First-principles data

GeSeS [#14], S-site vacancy (V<sub>S</sub>) | r2SCAN+rVV10 with HSE06 band edges | transition level above valence band (+2/0): 0.30 eV | transition level below conduction band (+2/0): 2.31 eV | transition level above valence band (0/-1): 1.96 eV | transition level below conduction band (0/-1): 0.65 eV | transition level above valence band (-1/-2): 2.19 eV | transition level below conduction band (-1/-2): 0.42 eV
B4 ZnO, N–S complex (N<sub>O</sub>–S<sub>O</sub>) | DFT-HSE06 (remark: N_O–S_O can rearrange into a lower defect; shallow levels aren't counted) | lowest stable charge: -1 e
Ag0.746Pt0.254 [Fm-3m], random alloy | DFT-r2SCAN | volume: 16.6 Å³/atom
BaSi4O9 [P321], As on Si's site, site 1a at 0 0 0, in the growth that favours it most | r2SCAN with HSE06 band edges | formation energy with Fermi level in mid gap: 0.93 eV
Cd2Si2AsP3 [C2] | DFT-r2SCAN | energy above hull: 3 meV/atom | cohesive energy: 3.33 eV/atom | density: 4.26 g/cm³
In<sub>2</sub>SrSe<sub>4</sub> [#70], (010) surface plane, terminated by half a layer of Sr over Se, from the bulk band edges | DFT-HSE06 | ionization energy: 4.97 eV
m-HfO<sub>2</sub>, Si–N complex (Si<sub>Hf</sub>–N<sub>i</sub>) | DFT-r2SCAN | transition level above valence band (+5/+3): -0.32 eV | transition level above valence band (+3/+2): 0.72 eV | transition level above valence band (+2/+1): 1.50 eV | transition level above valence band (+1/-1): 1.82 eV
Mg<sub>0.125</sub>Zn<sub>0.875</sub>GeO<sub>3</sub> [#148], chemically disordered alloy | DFT-r2SCAN | energy of formation: -1.83 eV/atom
ZnSr<sub>2</sub>O<sub>3</sub> [#62], native Zn interstitial (Zn<sub>i</sub>) | r2SCAN with HSE06 band edges (remark: further charges may be stable) | emission width at 300 K (hole capture at charge +1): 0.62 eV
matlockite-type SrClF [P4/nmm], La on Sr's site, in the growth that favours it most | r2SCAN with HSE06 band edges | formation energy with Fermi level in mid gap: -1.96 eV
In6Se7 [P21/m], P on Se's site, site 2e at 0.24 0.25 0.23 | r2SCAN+rVV10 with HSE06 band edges | transition level above valence band (0/-1): 0.00 eV | transition level below conduction band (0/-1): 0.30 eV
γ-Si<sub>3</sub>N<sub>4</sub>, Si on the N site (Si<sub>N</sub>) | DFT-HSE06 | transition level above valence band (+3/+2): 2.42 eV | transition level below conduction band (+3/+2): 2.33 eV | transition level above valence band (+2/+1): 2.64 eV | transition level below conduction band (+2/+1): 2.11 eV | transition level below conduction band (+1/0): 1.70 eV | transition level above valence band (0/-1): 3.48 eV
La<sub>2</sub>MgRh<sub>0.5</sub>Ti<sub>0.5</sub>O<sub>6</sub> [#14], chemically disordered alloy | DFT-r2SCAN | energy of formation: -3.18 eV/atom
Li(NH3)BH4 [Pnma], N vacancy | DD-RSH-CAM | transition level above valence band (+1/-1): 6.21 eV | transition level below conduction band (+1/-1): 3.94 eV
CdCON<sub>2</sub>H<sub>4</sub>Cl<sub>2</sub> [#2], S at the Cl position (S<sub>Cl</sub>), Wyck. 2i, x/a = 0.19, y/b = 0.69, z/c = 0.99 | r2SCAN+rVV10 with HSE06 band edges | unpaired electrons (charge +1): 2 | unpaired electrons (charge 0): 1 | unpaired electrons (charge -1): 0.00
Ru<sub>2</sub>SrAs<sub>2</sub> [#139], (101) surface plane, terminated by As over Ru | DFT-r2SCAN | surface energy: 1.37 J/m2
Au<sub>2</sub>PdY [#59], (001) surface plane, terminated by 2 Au over Pd | DFT-r2SCAN | outer atoms move out from slab middle (Au): -0.07 Å
Bi<sub>4</sub>Ca<sub>10</sub>O<sub>3</sub> [#139], (101) surface plane, terminated by half a layer of CaO over Ca, CaO and Ca | r2SCAN+rVV10 | work function: 3.10 eV
zinc-blende SiC, Sn at the C position (Sn<sub>C</sub>), at the allowed chemical potentials that minimize its formation energy | r2SCAN with HSE06 band edges | formation energy with Fermi level in mid gap: 7.85 eV
Ti3Ni4 [R-3], (14-50) surface, ending in TiNi over TiNi2 | DFT-r2SCAN | outer atoms move out from slab middle (Ti): -0.02 Å | outer atoms move out from slab middle (Ni): -0.33 Å
Sm2O2(CN2) [P-3m1] | r2SCAN with HSE06 band edges | p type limit above valence band: 1.88 eV | n type limit below conduction band: 1.24 eV
LaLi<sub>3</sub>As<sub>2</sub> [#164], (01-12) surface plane, terminated by As over Li | DFT-r2SCAN | surface energy: 0.71 J/m2
X2-Lu<sub>2</sub>SiO<sub>5</sub>, (001) surface plane, terminated by Lu over O and O | DFT-r2SCAN | surface energy: 1.48 J/m2
Bi<sub>2</sub>TbO<sub>4</sub>Br [#123], Zr at the Tb position (Zr<sub>Tb</sub>) | DFT-HSE06 (remark: 4f levels left out) | transition level above valence band (+1/0): 2.27 eV | transition level below conduction band (+1/0): 0.00 eV